Within r²SCAN on r²SCAN+rVV10 geometries, reacted TiBr4 (split into Br3Ti (on Ni and Si) and Br (on Si)) on bare NiSi (010) substrate (Pnma axes, b < a, c) (surface coverage 0.89 nm⁻²) (remark: the thin slab distorts; the surface is metastable, as it has a lower form; other products may be lower) is found to have a work function of the adsorbate-covered surface of 4.86 eV.

An O atom (bonded to 3 In; 2.75 Å from the defect) at an O vacancy holding one H (charge +1; as H on metal; the missing O was bonded to 4 In; nearest metals In at 2.0 Å, In at 2.2 Å, In at 2.2 Å, In at 2.3 Å and Ga at 3.3 Å) in amorphous mixed oxide of indium, gallium and zinc in the atomic proportions 3:2:1 was studied in r2SCAN meta-GGA (remark: such values missed their lab check; a learned potential made the glass), where its ¹⁷O quadrupole coupling constant (C_Q) equals 6.27 MHz and its quadrupole asymmetry parameter η equals 0.24.

Within TASK, O-deficient site (V_O) with added S close to the a-HfO2/a-In2O3 interface (depth in a-In2O3 = 2.4 Å, relative to interface 1) (remark: one site in one model; a metastable level in HSE06; the glass itself may hold the carrier; the passivant doesn't stay bonded at the defect; includes a wider rearrangement of the stack; the same calculation in HSE06 missed its lab check) is found to have a defect level (+5/+4) above EV of a-In2O3 of 0.77 eV.

the reaction MoH2Cp2* → MoHCp2* + H* on Mo(321) precovered with 10.8 H per nm² (surface cell area 1.67 nm²) was studied in harmonic transition-state theory on RPBE//rev-vdW-DF2 (remark: may be too fast, as any rise to the separated fragments isn't counted), where its log10 of the reactive sticking probability at 300 °C, assuming no blocking by the layer equals -2.5.

Hf–N bond breaking by HF2⁻(aq) in the Hf(OH)3-NH2 cluster model of an oxidized Hf nitride surface (3 added explicit waters, c(etchant) = 1 mol/L, via initial addition of the new group to the metal) was studied in ωB97M-V/SMD//B3LYP-D4 (remark: this method missed its lab check; includes the metal's uptake of water; the metal may hold too few waters), where its Eel(product complex) − Eel(separated reactants) equals -255.9 kJ/mol.

A pair made of B at a substitutional site and Ge at a substitutional site in diamond (carbon) (charge 0, spin 1/2, about C3v symmetry, nucleus: C with 4 C at 1.52 to 1.56 Å, 4.23 Å from the atom with the most spin, mean of 3 alike) was studied in r²SCAN on HSE06 geometries (remark: in a test radical the isotropic part was over 25% off the all-electron value), where its A_iso(¹³C) equals 7.29 MHz and its dipolar part of the ¹³C hyperfine interaction, (A∥ − A_iso)/2 equals 2.67 MHz.

Within r²SCAN molecular dynamics, the recoil ejection of SO from the surface of monolayer of MoS2, then modified (S replaced by 2 O: 2.9 per nm²) (SO recoiling as a unit along the outward normal, bound to the surface by 2 S–O bonds, its S initially 0.87 Å below the uppermost atom, 1.40 nm² supercell at 0 K) (remark: not checked against measurements) is found to have an outward translational energy of desorbed SO2 (estimated, 2.528 eV recoil) of 0.24 eV, an outward translational energy of desorbed SO2 (estimated, 2.695 eV recoil) of 0.47 eV, an outward translational energy of desorbed SO2 (estimated, 3.148 eV recoil) of 0.53 eV and an outward translational energy of desorbed SO2 (estimated, 5.246 eV recoil) of 2.45 eV.

Al on Si's site next to Te on Si's site in diamond cubic Si in Fd-3m (charge 0, spin 1/2, about C3v symmetry, nucleus: Si with 4 Si at 2.36 Å, 4.26 Å from the atom with the most spin, mean of 3 alike) was studied in r²SCAN on HSE06 geometries (remark: the cell is far too small for this state), where its integrated spin magnetization in the atom's Voronoi volume equals 0.003 electrons.